DFT results

1. H_i in a-Sn-Zn-O (Sn:Zn = 1:1), realization no. 3 of the 155-atom cell, electron chemical potential at the CBM, atomic reference ½H2: HISS (remark: a learned potential made the glass; not checked against measurements; includes a lasting rearrangement of the glass) formation energy of a hydroxyl with two nearby trapped electrons at the most stable site in charge state -1 -0.97 eV
2. H_i in a-In-Sn-O (In:Sn = 5:1), realization no. 4 of the 155-atom cell, electron chemical potential at the CBM, atomic reference ½H2: hybrid DFT (HSE06) (remark: a learned potential made the glass; not checked against measurements; includes a lasting rearrangement of the glass) formation energy of a hydroxyl with two nearby trapped electrons at the most stable site in charge state -1 -0.09 eV
3. hydrogen interstitial (H_i) in a-In-Ga-Mg-O with In:Ga:Mg = 1:1:1, realization no. 3 of the 154-atom cell, electron chemical potential at the CBM, atomic reference ½H2: HSE06 (relaxed in HSE06) (remark: a learned potential made the glass; not checked against measurements; includes a lasting rearrangement of the glass) formation energy of a hydroxyl with two nearby trapped electrons at the most stable site in charge state -1 -0.19 eV
4. interstitial H in amorphous In-Sn-Zn oxide (In:Sn:Zn = 4:1:1), 150-atom sample no. 4, Fermi level at the conduction band minimum, against ½H2: HSE06 (relaxed in HSE06) (remark: a learned potential made the glass; not checked against measurements) site-minimum formation energy, charge +1 -1.39 eV, formation energy at the energetically preferred site for net charge -1, taking only the hydride form for the -1 state 1.29 eV
5. interstitial H in amorphous In-Si oxide (In:Si = 14:1), 152-atom sample no. 2, Fermi level at the conduction band minimum, against ½H2: HISS (remark: a learned potential made the glass; not checked against measurements) site-minimum formation energy, charge +1 -1.08 eV, formation energy at the energetically preferred site for net charge -1, taking only the hydride form for the -1 state 0.84 eV